With r2SCAN+rVV10, we obtain for a shorted capacitor of polar (Pca21) Hf0.5Zr0.5O2 (111) between Rh(111) electrodes (4 cation planes thick, ordered alloy, fcc Rh strained to fit the film, abrupt single-domain model, polarization counted from cubic fluorite, at the interface that the polarization points away from) (remark: not checked against measurements) a Hf(film)–Rh(electrode) contacts per unit interface area of 15.5 per nm², a shortest Hf(film)–Rh(electrode) distance of 2.94 Å and an avg. contact length, film Hf to electrode Rh of 3.39 Å.
Calculations on Si-Br bond breaking on halogen-etched silicon with H2O as the attacking species (SiH(SiH3)2-Br cluster, aq.) (extra explicit H2O: 3, medium: pure water, mechanism: direct with no adduct, not the lowest path found) with LC-ωPBE-D3(BJ)/SMD//B3LYP-D4 (remark: this method missed its lab check; rough, as a constrained structure stands in for a saddle) yield an activation free energy at 25 °C (largest rise from the reactants or any earlier minimum) of 22.5 kJ mol⁻¹.
With r²SCAN, we obtain for an O atom (bonded to 1 In and 3 Zn; 3.82 Å from the defect) at an O vacancy holding one H (charge +1; as H on metal; the missing O was bonded to 4 In; nearest metals In at 1.9 Å, In at 2.3 Å, In at 2.3 Å, In at 2.4 Å and In at 3.8 Å) in amorphous indium gallium zinc oxide with an atomic ratio of In:Ga:Zn = 5:1:6 (remark: such values missed their lab check; a learned potential made the glass) a ¹⁷O NMR quadrupolar coupling parameter C_Q of -2.18 MHz and a quadrupole asymmetry parameter η of 0.81.
Calculations on the reaction Mo(CO)6 → Mo(CO)5* + CO at a full inhibitor layer of trichloro(propyl)silane (bound by Si(nPr)Cl3 + H* → SiC3H7Cl2* + HCl; 2.7 per nm²) on amorphous Al2O3 surface with an OH density of 7.2 nm⁻² (1.11 nm² of surface per supercell) with ωB97M-V//r2SCAN+rVV10 (remark: not checked against measurements; one patch of a glass that a learned potential made; the slab has a lower form) yield a reaction energy from the separated reactants to the adsorbed products of 2.16 eV and a ΔE_rxn (separated reactants → separated products) of 2.33 eV.
Calculations on the 8-formula-unit BaTiO3 perovskite supercell with 1 Ga substituted for Ti and 1 F for O (most stable configuration found, fully relaxed, monoclinic Cm, pseudocubic a ≤ b ≤ c) with LDA (remark: the same calculation in PBEsol on the r2SCAN+rVV10 structure missed its lab check) yield a high-frequency dielectric constant along a of 6.11, an ε∞ along b of 6.11 and an ε∞ along c of 5.58.
Calculations on an adlayer of atomic Mo on Mo/Si-terminated tetragonal MoSi2(110) (1.25 nm² cell) with r2SCAN+rVV10//rev-vdW-DF2 (remark: not checked against measurements; lies above a mixture of thinner and denser layers in rev-vdW-DF2) yield an average formation energy per adsorbate with respect to solid Mo, 3.2 adsorbates/nm² of 1.39 eV, an average formation energy per adsorbate with respect to solid Mo, 5.6 adsorbates/nm² of 1.28 eV, an average formation energy per adsorbate with respect to solid Mo, 7.2 adsorbates/nm² of 1.15 eV, an average formation energy per adsorbate with respect to solid Mo, 8.8 adsorbates/nm² of 1.13 eV, an average formation energy per adsorbate with respect to solid Mo, 11.2 adsorbates/nm² of 0.97 eV and an average formation energy per adsorbate with respect to solid Mo, 12.8 adsorbates/nm² of 0.91 eV.
Calculations on the Si_{O} defect in HfZrO4 in P21 (ordered alloy, substitution at a 2a site surrounded by 2 zirconium, 1 hafnium and 1 oxygen atoms, on average 2.21 Å away) with HSE (remark: an unsure finite-size correction; the host's gap may be too narrow) yield a (6+/2+) thermodynamic transition level above the valence band edge of 3.57 eV and a (6+/2+) thermodynamic transition level below the conduction band edge of 2.17 eV.
Calculations on the band of the rock of CH3 bonded to C (mixed with the C-C stretch of CH3 bonded to C; N-C stretch of CH3 bonded to N; the 3rd highest in wavenumber of 4 such; one mode per cell) at the reacting site after the step Si-H* + Hf(NEtMe)4 → Si-Hf(NEtMe)3* + HNEtMe on Si(100)-(2×1), with one H on each dimer atom (1.2 nm² cell) with r2SCAN+rVV10 (remark: the product may have lower forms) yield a harmonic frequency ω of 1008 cm⁻¹.
With r2SCAN on r2SCAN+rVV10 geometries, we obtain for adsorbed atomic F on adsorbate-free Ru (0001) facet (surface concentration Γ = 0.99 nm⁻²) a Φ (with adsorbate) of 5.18 eV.
With HSE, we obtain for tetragonal P42/nmc HfO2 with In substituting 6.25% of the cation sites and charge-compensating vacancies on 1.56% of the O sites (zero external stress, random alloy modelled by one Hf30In2O63 SQS) (remark: not checked against measurements; the tetragonal cell is distorted, and is tetragonal only on average) a short lattice constant of the pseudocubic cell of 5.071 Å, an intermediate axis length of the pseudocubic unit cell of 5.094 Å and a longest pseudocubic lattice constant of 5.195 Å.
Calculations on S absorbed interstitially just under the Al-terminated (001) surface of CuAl2 (θ phase) (areal sulfur concentration 1.4 nm⁻², lowest-energy configuration with the atom 2.15–5 Å below the surface) with RPBE on rescaled rev-vdW-DF2 geometries (remark: the same calculation in rev-vdW-DF2 missed its lab check on pure metals) yield a S absorption energy relative to H2S(g) − H2(g) (negative if exothermic) of 1.31 eV and an energy relative to adsorbed S of 3.19 eV.
With optB88-vdW//rev-vdW-DF2, we obtain for CH3I adsorbed on Si/Ti-terminated Ti5Si3(0001) (remark: the same calculation in rev-vdW-DF2 missed its lab check; the program warned about an electronic state; some starts fell apart, so it may be short-lived) an energy of adsorption (negative = exothermic) of -1.22 eV and a formation energy (gas-phase references: CH4, HI, H2) of -0.59 eV.
With B2GP-PLYP-D3(BJ)//ωB97X-D3(BJ), we obtain for the formation of the BClI⁺/Cl⁻ ion pair in electron collisions with free BCl2I molecules (remark: not checked against measurements) an Eth (thermochemical, 0 K) of 8.40 eV.
With HSE06 ΔSCF on r2SCAN+rVV10 geometries, we obtain for an N atom (in C3H9AlNO; bonded to 2 H and Al; accepting an H bond from N, donating an H bond to N) of the adsorbed product of the step N-AlMe(OiPr)* + NH3 → N-Al(NH2)(OiPr)* + CH4 (earlier: AlMe2(OiPr) monomer binds at N-H and loses Me as CH4) on AlN(10-10), with one NH2 on each top Al and one H on each top N (coverage 1.08 per nm²) (remark: not checked against measurements; the product may have lower forms) an EB(N 1s) − EB(N 1s of N bonded to 3 H in gas-phase NH3) of -3.67 eV.
Calculations on an isolated neutral Li–Ti atom pair (for the lowest-energy unrestricted determinant found) with scalar-relativistic r2SCAN yield a 2M_S at R = 2.2 Å of 3.
Calculations on tetragonal P42/nmc Hf0.5Zr0.5O2 with Y substituting 6.25% of the cation sites and charge-compensating vacancies on 1.56% of the O sites (zero external stress, random alloy modelled by one Hf15Zr15Y2O63 SQS) with r2SCAN+rVV10 (remark: not checked against measurements) yield a polycrystalline bulk modulus in the Hill approximation of 199 GPa and a Hill-averaged shear modulus of 72 GPa.
Calculations on gaseous TeH(NCO)⁺ (doublet, cation of: hydrido(isocyanato)tellurium) with ωB97X-D3(BJ) yield a ZPE of 0.552 eV, a lowest normal-mode frequency (harmonic) of 128 cm⁻¹ and a highest harmonic frequency ω_max of 2351 cm⁻¹.
Calculations on a free-standing (001) film of 6 cation layers cut from polar orthorhombic (Pca21) HfO2 (polar axis c, with 1 H2O taken up on each face per 26 Å² cell, faces named by its polarization as cut) with r2SCAN on r2SCAN+rVV10 geometries (remark: not checked against measurements; the film left that phase as it relaxed, and what it became depends on the search; sensitive to the arrangement of H) yield a vacuum level difference between the polar faces (positive minus negative) of 0.00 eV.
With r2SCAN with HSE06 band edges, we obtain for the Zn_{Sr} defect in cubic SrTiO3 in Pm-3m (dopant-favourable growth limit, (Δμ_Zn, Δμ_Sr) = (-2.18, -6.08) eV with respect to the elements) (remark: not checked against measurements) a formation energy (charge +2, Fermi level at VBM) of 0.12 eV, a formation energy (charge 0, Fermi level at VBM) of 1.46 eV, a formation energy (charge -1, Fermi level at VBM) of 5.55 eV, a formation energy (charge -2, Fermi level at VBM) of 9.09 eV and a defect formation energy with EF halfway between the VBM and CBM of 1.46 eV.
Calculations on Pca2₁ ZrO2 with 6.25% Ti on the cation sites ((111) film, -1% biaxial strain, Zr30Ti2O64 SQS cell, homogeneous polarization switching with polar and spacer layers interchanged) with HSE06 on r2SCAN+rVV10 geometries (remark: not checked against measurements) yield an energy barrier to polarisation reversal, ΔEb of 34.2 meV per formula unit.
With r2SCAN+rVV10//rev-vdW-DF2, we obtain for the reaction Al(CH3CH(CH2)CH3)F* → AlF* + CH3CH(CH2)CH3* on Al/Co-terminated CoAl(110) (remark: this method puts whole depositions too far uphill; the slab's lower magnetic state isn't used) a ΔE_rxn (species adsorbed separately) of -0.49 eV.
With HSE06-D3(BJ)//r2SCAN+rVV10, we obtain for the etch step (*Ge)SiH3 + H(g) → *Ge• + SiH4(g) (H• breaking the last Si-Ge back bond, from the Si side; once the site has reacted with 2 H2) on Si0.5Ge0.5(100)-(2×1), with one H on each dimer atom (initial bond lengths at one Si site: Si–H 1.48, 1.48, 1.49 Å, Si–Ge 2.39 Å, cell area 1.22 nm²) (remark: not checked against measurements; its electronic state is in doubt; one random arrangement of the alloy) an energy change from the separated reactants to the products as adsorbed, desorption not included of -1.67 eV and a desorption energy of the product molecule of 0.36 eV.
Calculations on the elementary step Mo(CO)6* + O* → Mo(CO)5* + CO2* on Mo(110) with harmonic transition-state theory on optB88-vdW//rev-vdW-DF2 (remark: the same calculation in rev-vdW-DF2 missed its lab check on barriers; a lower path, on which other bonds change too, may exist) yield a log10 of the forward rate constant in s⁻¹ at 200 °C, per site at unit coverages of -4.4, a log10 of the forward rate constant in s⁻¹ at 300 °C, per site at unit coverages of -1.2, a log10 of the forward rate constant in s⁻¹ at 400 °C, per site at unit coverages of 1.0 and a log10 of the reverse rate constant in s⁻¹ at 300 °C, per site at unit coverages of 3.5.
Calculations on one Ru atom on free-standing graphene with a Stone-Wales defect (where it lands, in a periodic sheet of 72 atoms) with r2SCAN+rVV10 yield a work function on the adatom side of the sheet of 4.28 eV.